Calculated properties

Crystal  Space group  System  Functional  Remark  Result
bare (111)-oriented iridium surface  -  ordered monolayer of the thiol C12H10S (R-SH → RS* + ½ H2, R = biphenyl-4-yl), Γ = 3.93 molecules nm⁻², 2/cell  rev-vdW-DF2  not checked against measurements; a thicker slab probably binds a little more strongly  reaction energy per molecule relative to the uncoated surface and gas-phase molecules (negative = favorable) -2.27 eV; areal reaction energy ΔE/A (uncoated surface and gas as reference, ΔE < 0 favorable) -8.9 eV/nm²
4H-SiC  -  V_Si-C_Si, 4H polytype, charge -2, Cs symmetry, local vibrational mode: the highest of 4 found about its light atoms, mostly of atoms other than the defect's C, in a phonon gap  DFT (r2SCAN)  its lab check passed, but had no case like this; the ground state's spin is unsure; further local modes may be missing  harmonic vibrational frequency 709 cm^-1; harmonic vibrational wavenumber after ¹²C → ¹³C isotopic substitution of the defect's C 708 cm^-1
RhAl  Pm-3m  K migration by the vacancy mechanism, on Al's site, paired with a vacancy of Al, rich limits set by the pure elements or spontaneous vacancies, ignoring other compounds  RPBE on r2SCAN geometries  the same calculation in r2SCAN missed its lab check; an upper bound; diffusion in real samples may be far faster  Rh-rich activation energy for diffusion via equilibrium vacancies 1.79 eV; Al-rich activation energy for diffusion via equilibrium vacancies 3.38 eV
β-ZrF4(-111) surface  -  reaction Zr* + 4 F* + 4 H2(g) → Zr vacancy + ZrH4(g) + 4 HF(g) at a top Zr atom (originally bonded to 6 F), 1.80 nm² surface cell  rev-vdW-DF2//r2SCAN+rVV10  r2SCAN+rVV10 missed its lab check on which materials etch  ΔE_rxn per atom removed (overall reaction) 11.58 eV
an O vacancy with added 2 H near the interface of monoclinic HfO2(001) on amorphous SiO2  -  0.2 Å into the monoclinic HfO2 from interface 1  DFT (r2SCAN)  one site in one model; a metastable level in HSE06; the passivant doesn't stay bonded at the defect; a nearby site is lower; a lower state of another sort isn't counted; includes a wider rearrangement of the stack; the same calculation in HSE06 missed its lab check  CTL (+3/+2) relative to the m-HfO2 VBM 0.05 eV
β-Ga2O3  -  Li_Ga-Be_Ga, ground-state structure at each charge state q  DD-r2SCAN  the supercell may bias an open shell's anisotropy; not checked against measurements  lowest eigenvalue of the elastic dipole tensor in charge state 0 (positive for lattice expansion) -15.3 eV; middle principal value of the elastic dipole tensor Pij at q = 0 (positive = expands the crystal) -2.4 eV; largest principal value of the elastic dipole tensor in charge state 0 (positive for lattice expansion) 8.2 eV
amorphous In2O3  -  O atom (bonded to 3 In at 2.06 to 2.12 Å) (the higher in coupling of 2 such), quenched sample no. 6, free of defects  HSE06 on r2SCAN geometries  such values missed their lab check; a learned potential made the glass  oxygen-17 quadrupolar coupling C_Q 6.15 MHz
reaction Si3H8* → SiH3SiH2SiH2* + H* on Si-terminated PtSi(011) (axes b < a < c) precovered with 3.8 CH2CHCH2 per nm²  -  surface cell area 1.58 nm²  rev-vdW-DF2  the saddle has no imaginary mode on a rigid slab  length of the breaking Si-H bond in the transition state 1.79 Å; net atomic Bader charges summed over the adsorbate in the transition state 0.11 e; zero-point energy correction to the forward activation energy -0.04 eV
Ba-doped Sr4Ti3O10 (Ruddlesden-Popper phase, 2 Sr replaced per 2 formula units)  -  energetically most favorable arrangement found, stress-free monoclinic cell (Cm)  r2SCAN+rVV10  not checked against measurements  average distance from Sr to its bonded neighbors 2.689 Å; shortest nearest-neighbour bond length at Sr sites 2.463 Å; effective coordination number of Sr 9.7; maximum deviation of strontium from its ideal crystallographic position 0.05 Å; average distance from Ba to its bonded neighbors 2.812 Å; shortest nearest-neighbour bond length at Ba sites 2.767 Å
α-Al2O3  R-3c  Zr_Al-Ca_Al, charge +2, spin 1, about C1 symmetry, nucleus: O with 3 Al at 1.86 to 1.93 Å, 1 Ca at 2.14 Å and 1 O at 2.14 Å, 2.14 Å from the atom with the most spin  r2SCAN on HSE06 geometries  -  ¹⁷O nuclear quadrupole coupling e²Qq/h -5.62 MHz; spin-up minus spin-down electron count in the atom's Voronoi cell 0.388 electrons
diamond cubic Si  Fd-3m  Se_Si-In_Si, charge 0, spin 1/2, about C3v symmetry, nucleus: Si with 3 Si at 2.34 Å and 1 Se at 2.48 Å, with the most spin, mean of 3 alike  hybrid DFT (HSE06)  probably depends on the cell's size; the isotropic part lacks core polarization  ²⁹Si a_iso -31.2 MHz; ²⁹Si dipolar hyperfine coupling T (A∥ = a_iso + 2T) -12.9 MHz
reaction Rh(acac)(cod)* → Rh(cyclo[CH2CH2CHCHCH2CHCHCH])(acac)* + H* on Rh(111) precovered with 5.1 O per nm²  -  1.57 nm² cell, acac: acetylacetonate, cod: 1,5-cyclooctadiene  RPBE//rev-vdW-DF2  any barrier to entering the layer is left out  apparent activation barrier, referenced to the gas-phase reactant 2.94 eV